First-principles data

Formula & Case & Theory & Remark & Thermochemical threshold at 0 K [eV] \\
\hline
gas-phase reaction e + CHI2 → CHI + I⁺ + 2e & - & r2SCAN-D4//ωB97X-D3(BJ) & not checked against measurements; a ground state's spin is unsure & 13.13 \\
the gas-phase dissociative electron attachment e⁻ + GaH3(py) → GaH3⁻ + pyridine & py: pyridine & B2GP-PLYP-D3(BJ)//ωB97X-D3(BJ) & not checked against measurements & 0.78 \\
the gas-phase ion-pair formation e⁻ + CuClBr → CuCl⁺ + Br⁻ + e⁻ & - & ωB97M-V//ωB97X-D3(BJ) & not checked against measurements & 8.80 \\
the gas-phase dissociative ionization e⁻ + TeF5 → TeF4⁺ + F + 2 e⁻ & - & ωB97M-V//ωB97X-D3(BJ) & not checked against measurements & 13.86 \\
FeH(CO)2⁻ formation by electron attachment to gas-phase FeH2(CO)2 with loss of a neutral hydrogen atom & - & CCSD(T)//ωB97X-D3(BJ) & not checked against measurements; some of this molecule's thresholds have a large triples correction & 0.78 \\
Mo(CO)⁻ + N2 channel of dissociative attachment to Mo(CO)(N2) in the gas phase & - & CCSD(T)//ωB97X-D3(BJ) & not checked against measurements; a ground state's spin is unsure & -0.32 \\
the gas-phase dissociative electron attachment e⁻ + SrI2 → SrI + I⁻ & - & PBE0-D3(BJ)//ωB97X-D3(BJ) & not checked against measurements & 0.65 \\
gas-phase dissociative ionization e⁻ + GaH(OtBu) → GaH⁺ + OtBu + 2 e⁻ & - & CCSD(T)//ωB97X-D3(BJ) & not checked against measurements & 10.97 \\
gas-phase dissociative ionization e⁻ + Zr(SiMe3)Cl3 → ZrCl3 + SiMe3⁺ + 2 e⁻ & - & PBE0-D3(BJ)//ωB97X-D3(BJ) & not checked against measurements & 8.61 \\
e + Zr(SH)3 → SH + Zr(SH)2+ + 2e (dissociative ionization, gas phase) & - & r2SCAN-D4//ωB97X-D3(BJ) & not checked against measurements & 10.74 \\
TaBr4⁻ formation by electron attachment to gas-phase TaClBr4 with loss of a neutral chlorine atom & - & ωB97M-V//ωB97X-D3(BJ) & not checked against measurements; far from the other functionals & 1.18 \\
gas-phase dissociative ionization e⁻ + Se(OMe) → Se⁺ + OCH3 + 2 e⁻ & - & CCSD(T)//ωB97X-D3(BJ) & not checked against measurements & 11.97 \\
the gas-phase ion-pair formation e⁻ + MoCl(NCMe) → MoCl⁻ + MeCN⁺ + e⁻ & NCMe: acetonitrile & B2GP-PLYP-D3(BJ)//ωB97X-D3(BJ) & not checked against measurements; a ground state's spin is unsure & 12.44 \\
gas-phase dissociative ionization e⁻ + Si(OMe)2(OiPr) → Si(OMe)(OiPr) + OCH3⁺ (rearranged) + 2 e⁻ & - & r2SCAN-D4//ωB97X-D3(BJ) & not checked against measurements & 10.33 \\
gas-phase reaction e + HSCH2CH2SH → HSCHCH2SH + H⁺ + 2e & parent molecule: 1,2-ethanedithiol & PBE0-D3(BJ)//ωB97X-D3(BJ) & not checked against measurements & 17.39 \\
the gas-phase dissociative electron attachment e⁻ + TiF4(NH3) → TiF3(NH3)⁻ (as loosely held pieces) + F & - & r2SCAN-D4//ωB97X-D3(BJ) & not checked against measurements; a ground state's spin is unsure & 5.67 \\
the gas-phase dissociative ionization e⁻ + i-C3F7I → CF3CICF3 + F⁺ + 2 e⁻ & parent molecule: heptafluoro-2-iodopropane & ωB97M-V//ωB97X-D3(BJ) & - & 21.88 \\
gas-phase negative ion formation via e⁻ + OsF4 → OsF3 + F⁻ & - & ωB97M-V//ωB97X-D3(BJ) & not checked against measurements; a ground state's spin is unsure & 0.86 \\
B(SH)⁻ + SH channel of dissociative attachment to B(SH)2 in the gas phase & - & B2GP-PLYP-D3(BJ)//ωB97X-D3(BJ) & not checked against measurements & 3.05 \\
ion-pair production in the gas phase (e + HfBr4 → HfBr3⁺ + Br⁻ + e) & - & PBE0-D3(BJ)//ωB97X-D3(BJ) & not checked against measurements & 8.79 \\
gas-phase dissociative electron attachment e⁻ + SiH3(CH2SiMe3) → SiH3⁻ + CH2SiMe3 & - & ωB97M-V//ωB97X-D3(BJ) & not checked against measurements & 2.36 \\
the gas-phase dissociative ionization e⁻ + SiMe(OH)2 → Si(OH)2⁺ + CH3 + 2 e⁻ & - & r2SCAN-D4//ωB97X-D3(BJ) & not checked against measurements & 10.62 \\
the gas-phase dissociative electron attachment e⁻ + AlHBr2 → AlHBr⁻ + Br & - & r2SCAN-D4//ωB97X-D3(BJ) & not checked against measurements & 2.76 \\
gas-phase dissociative electron attachment e⁻ + GaEt → Ga⁻ + C2H5 & - & ωB97M-V//ωB97X-D3(BJ) & not checked against measurements; an atom's spin-orbit lowering may be too small & 2.22 \\